First-principles data

transition-state theory on rev-vdW-DF2//r2SCAN+rVV10 gives the reaction SiH(NMe2)3 → Si(NMe2)3* + H* (SiH(NMe2)3 = tris(dimethylamino)silane) at a full inhibitor layer of aniline (bound by aniline → C6H6N* + ½ H2; 2.7 per nm²), less one molecule per cell, on clean W(110) surface (10 Pa gas pressure, 1.48 nm² cell) (remark: not checked against measurements; assumes that the H is carried off; with estimated vibrations) a log10 of the net rate per site in s⁻¹, ignoring competing reactions (150 °C) of 0.0, a log10 of the net rate per site in s⁻¹, ignoring competing reactions (250 °C) of -0.8 and a log10 of the net rate per site in s⁻¹, ignoring competing reactions (350 °C) of -1.3. transition-state theory on optB88-vdW//r2SCAN+rVV10 predicts that the reaction O-H* + Hf(MeCp)2Me2 → O-Hf(MeCp)2Me* + CH4 (Hf(MeCp)2Me2 = dimethylbis(methylcyclopentadienyl)hafnium) at a full inhibitor layer of acetylacetone (enol) (bound by Hacac + OH* → C5H7O2* + H2O; 3.3 per nm²) on non-crystalline HfO$_{2}$ with 6.7 surface OH groups per square nanometer (10 Pa gas pressure, 1.19 nm² cell) (remark: not checked against measurements; from a constrained structure, not a true saddle; one patch of a glass that a learned potential made; the final products' energy is unknown; with estimated vibrations) has a log10 of the net rate per site in s⁻¹, ignoring competing reactions (150 °C) of -35.9, a log10 of the net rate per site in s⁻¹, ignoring competing reactions (250 °C) of -29.7 and a log10 of the net rate per site in s⁻¹, ignoring competing reactions (350 °C) of -25.4. transition-state theory on r2SCAN+rVV10 predicts that the reaction Hf(NMe2)4 → Hf(NMe2)3* + NMe2* (Hf(NMe2)4 = tetrakis(dimethylamido)hafnium) at a full inhibitor layer of (dimethylamino)trimethylsilane (bound by SiMe3(NMe2) → SiC5H14N* + ½ H2; 2.2 per nm²) on clean Ru(10$\bar{1}$0) surface (10 Pa gas pressure, 0.92 nm² cell) (remark: not checked against measurements; an unconfirmed saddle; crowded by its periodic images; its electronic state is in doubt; r2SCAN+rVV10's magnetism here may be an artefact; the inhibitors move aside, over an unknown barrier; the product can fall back, so it assumes a further step that takes 1 s; with estimated vibrations) has a log10 of the net rate per site in s⁻¹, ignoring competing reactions (150 °C) of -29.7, a log10 of the net rate per site in s⁻¹, ignoring competing reactions (250 °C) of -27.8 and a log10 of the net rate per site in s⁻¹, ignoring competing reactions (350 °C) of -26.5. transition-state theory on r2SCAN+rVV10 predicts that the reaction [C3H4F3S]* + Ru(EtCp)2 → EtCp* + [C3H4F3S]Ru(EtCp) (Ru(EtCp)2 = bis(ethylcyclopentadienyl)ruthenium) at a full inhibitor layer of CF3C2H4SH (bound by CF3C2H4SH → C3H4SF3* + ½ H2; 5.6 per nm²) on TiN(100) (clean surface) (10 Pa gas pressure, 1.78 nm² cell) (remark: not checked against measurements; from a constrained structure, not a true saddle; the final products' energy is unknown; with estimated vibrations) has a log10 of the net rate per site in s⁻¹, ignoring competing reactions (150 °C) of -138.9, a log10 of the net rate per site in s⁻¹, ignoring competing reactions (250 °C) of -112.5 and a log10 of the net rate per site in s⁻¹, ignoring competing reactions (350 °C) of -94.6. transition-state theory on optB88-vdW//r2SCAN+rVV10 predicts that the reaction [C6H5O]* + MoCl5 → Cl* + [C6H5O]MoCl4 at a full inhibitor layer of phenol (bound by phenol + OH* → C6H5O* + H2O; 4.1 per nm²) on amorphous SiO2 with 4.1 OH per nm² (1.45 nm² cell, gas at 10 Pa) (remark: not checked against measurements; one patch of a glass that a learned potential made; the slab has a lower form; with estimated vibrations) has a log10 of the net rate per site in s⁻¹, ignoring competing reactions (250 °C) of -19.4, a log10 of the net rate per site in s⁻¹, ignoring competing reactions (400 °C) of -15.2 and a log10 of the net rate per site in s⁻¹, ignoring competing reactions (550 °C) of -12.5. transition-state theory on rev-vdW-DF2//r2SCAN+rVV10 predicts that the reaction [C4H3S]* + Ru(tmm)(CO)3 → [C4H3S]Ru(tmm)(CO)2* + CO (Ru(tmm)(CO)3 = tricarbonyl(trimethylenemethane)ruthenium) at a full inhibitor layer of thiophene (bound by thiophene → C4H3S* + ½ H2; 4.7 per nm²) on clean Cu(111) surface (10 Pa gas pressure, 1.48 nm² cell) (remark: not checked against measurements; a higher saddle may lie on the way; from a constrained structure, not a true saddle; other bonds change too; the constraint may raise the top; with estimated vibrations) has a log10 of the net rate per site in s⁻¹, ignoring competing reactions (150 °C) of -23.6, a log10 of the net rate per site in s⁻¹, ignoring competing reactions (250 °C) of -19.3 and a log10 of the net rate per site in s⁻¹, ignoring competing reactions (350 °C) of -16.3.